First-principles data

(001) tetragonal SrFe₂P₂ surface in I4/mmm, outermost layer half a layer of Sr, subsurface P; r²SCAN; local moment on the iron atoms nearest the surface: 2.51 μ_B
(210) cubic Y₃ZnN surface in Pm-3m, outermost layer YN (out of Y₂N), subsurface YZn and, on the other side, outermost layer Y (out of Y₂N), subsurface YZn; r²SCAN; average surface energy: 1.39 J/m²; mean direction-averaged surface stress (tensile positive): 1.1 N/m
β-gallium oxide, N incorporated on the O sublattice complexed with F incorporated on the O sublattice; HSE (remark: F_O–N_O(+4) may not be converged); metastable ε(4+/3+) − E_v: 1.01 eV; metastable E_c − ε(4+/3+): 3.18 eV
Ga2AlTe3 in C2/m; HSE; calculated monolayer band gap: 2.13 eV
trigonal MgGeTeO₆ in P-31c, Te-on-Ge antisite; r2SCAN with HSE06 band edges (remark: further charges may be stable); full width at half maximum of the emission band at 300 K for hole capture at charge +1: 0.79 eV
(012) orthorhombic CoNi₃ surface in Pmmm, outermost layer CoNi₃, subsurface CoNi₃; r²SCAN; vacuum work function: 4.94 eV
monoclinic BaMg₃TiN₄ in Cm, O incorporated on the N sublattice, 2a position (0.25, 0, 0.85), optimal growth conditions for forming this defect; r2SCAN with HSE06 band edges (remark: further charges may be stable); defect formation energy ΔH_D,q (q = +1, E_F = E_V): -1.88 eV; defect formation energy ΔH_D,q (q = 0, E_F = E_V): 1.41 eV
Cu₂Hg₀.₂₅Mn₀.₇₅SiSe₄ in Pmn2₁, random-alloy phase; r²SCAN; volume per atom: 21.9 Å³/atom